Calculated properties

Calculations on N substituting for O (5-fold site) in MgLa2TiO6 (space group C2/m) (1 in 18) with r2SCAN yield a unit-cell parameter a of 9.652 Å, a cell parameter along the b axis of 5.531 Å, a lattice constant c of 5.598 Å, an avg. dopant–NN distance (2 neighbors) of 2.074 Å and a change in cell volume per atom of 0.738 %.